Computed values

formula  case  method  remark  R(C-Ga) in the transition-state geometry, new bond [Å]  R(Al-As) in the transition-state geometry, new bond [Å]  TS bond length of the Al–C bond that is cleaved [Å]  lower bound on ν‡ (imaginary mode, absolute value) [cm⁻¹]
otherwise bare GaAs(110)  reaction Al(CH3)2* → AlCH3* + CH3* (decomposition of an adsorbed fragment; the group's CH3 moves to a surface Ga atom that is bonded to its site, and its Al atom bonds to a surface As atom that is two bonds from its site) at two bonded surface atoms (Ga-CH3 and As-Al(CH3)2), 1.35 nm² cell  r²SCAN+rVV10  the surface rearranged as it relaxed  2.03  2.47  2.67  59